DFT results

Calculations on MoPd₆Cu (No. 123) with r²SCAN yield a formation energy of -0.08 eV per atom.
Calculations on Ca₂Rh₂Ga₃Sn (No. 8) with r²SCAN yield a formation energy of -0.69 eV per atom.
With r²SCAN, we obtain for Zr₆PtIn (No. 200) a formation energy of -0.43 eV per atom.
With r²SCAN, we obtain for Gd₅O₄(TeO₃)₂Br₃ (No. 12) a formation energy of -2.77 eV per atom.
Calculations on ScW₆Mo₅ (No. 71) with r²SCAN yield a formation energy of 0.06 eV per atom.
Calculations on ThAsS (No. 129) with r²SCAN yield a formation energy of -1.76 eV per atom.
Calculations on CaRuRhAs₂ (No. 119) with r²SCAN yield a formation energy of -0.81 eV per atom.
Calculations on La₈SiTe₄S₃ (No. 166) with r2SCAN+rVV10 yield a formation energy of -1.97 eV per atom.
With r2SCAN+rVV10, we obtain for Pr₃MnBi₅ (No. 193) a formation energy of -0.76 eV per atom.
With r2SCAN+rVV10, we obtain for La7PS5 (Cmcm) a formation energy of -2.14 eV per atom.
With r²SCAN, we obtain for LiAgF₆ (No. 148) a formation energy of -1.44 eV per atom.
Calculations on Ti₆RuRh₅ (No. 71) with r²SCAN yield a formation energy of -0.78 eV per atom.
Calculations on Fe2SnSb2 (C2/c) with r²SCAN yield a formation energy of 0.17 eV per atom.
Calculations on RuNb4S8 (P63/mmc) with r²SCAN yield a formation energy of -1.22 eV per atom.
With r²SCAN, we obtain for Ag₆SnBi (No. 25) a formation energy of 0.05 eV per atom.
With r²SCAN, we obtain for LiMgAuS₂ (No. 49) a formation energy of -1.09 eV per atom.